B3LYP-D4/C-PCM predicts that the first transition state in the aqueous cleavage of the Ge-O bond of Ge(OH)3-OGe(OH)3 (a cluster model of GeO2) by oxalic acid (3 further explicit waters, etchant at 1 mol/L, associative path; at this point: Ge-O forms) has a length of the Ge–O bond to the leaving group of 1.784 Å, a modulus of the imaginary frequency ω_i of 75 cm⁻¹, a Ge-O distance (forming bond) of 2.491 Å and an angle between the incoming and leaving groups at the reaction center of 85 °. B3LYP-D4/C-PCM gives the first intermediate in the aqueous cleavage of the Ge-O bond of Ge(OH)3-OSiH3 (a cluster model of SiGe's oxide) by HF (1 further explicit water, etchant at 1 mol/L, associative path; at this point: adduct) (remark: a structure keeps a stray imaginary mode) a length of the Ge–O bond to the leaving group of 1.780 Å, a new Ge–F bond length of 1.842 Å and a new bond–leaving group bond angle of 94 °. B3LYP-D4/C-PCM predicts that the second transition state of water attack on the SiGe model cluster GeH(SiH3)2-OH in aqueous solution (Ge–O cleavage pathway) (3 further explicit waters, in pure water, associative path; at this point: Ge-O breaks and 2 H transfers) has a length of the Ge–O bond to the leaving group of 2.280 Å and a modulus of the imaginary frequency ω_i of 252 cm⁻¹. B3LYP-D4/C-PCM gives the first transition state in the aqueous cleavage of the Ge-O bond of Ge(GeH3)(OH)2-OGeH3 (a cluster model of germanium's native oxide) by HF (3 further explicit waters, etchant at 1 mol/L, associative path; at this point: Ge-F forms) a length of the Ge–O bond to the leaving group of 1.795 Å, a modulus of the imaginary frequency ω_i of 63 cm⁻¹, a Ge-F distance (forming bond) of 2.417 Å and an angle between the incoming and leaving groups at the reaction center of 173 °. B3LYP-D4/C-PCM predicts that the fourth intermediate in the aqueous cleavage of the Ge-O bond of GeF3-OSi(OH)3 (a cluster model of a silicate of Ge) by H3PO4 (3 further explicit waters, etchant at 1 mol/L, associative path; at this point: adduct) has a length of the Ge–O bond to the leaving group of 1.974 Å. B3LYP-D4/C-PCM predicts that the second transition state in the aqueous cleavage of the Ge-O bond of Ge(OH)3-OGe(OH)3 (a cluster model of GeO2) by HF2⁻ (2 further explicit waters, etchant at 1 mol/L, associative path; at this point: Ge-O breaks and H transfer) has a length of the Ge–O bond to the leaving group of 2.039 Å and a modulus of the imaginary frequency ω_i of 161 cm⁻¹. B3LYP-D4/C-PCM gives TS2 for H3O⁺-promoted hydrolytic cleavage of the Ge–O bond of GeH(SiH3)2–OH, a cluster model of SiGe, in water (3 further explicit waters, etchant at 1 mol/L, associative path; at this point: Ge-O breaks and H transfer) a length of the Ge–O bond to the leaving group of 2.677 Å and a modulus of the imaginary frequency ω_i of 555 cm⁻¹. B3LYP-D4/C-PCM gives the intermediate state in Ge-O bond cleavage by HF(aq) in SiGe modeled as the cluster GeH(SiH3)2-OH (3 further explicit waters, etchant at 1 mol/L, associative path; at this point: adduct) a length of the Ge–O bond to the leaving group of 2.507 Å, a new Ge–F bond length of 1.899 Å and a new bond–leaving group bond angle of 173 °. B3LYP-D4/C-PCM predicts that the second intermediate in the aqueous cleavage of the Ge-O bond of Ge(OGeH3)2(OH)-OGeH3 (a cluster model of GeO2) by H3PO4 (3 further explicit waters, etchant at 1 mol/L, associative path; at this point: adduct) has a length of the Ge–O bond to the leaving group of 1.990 Å.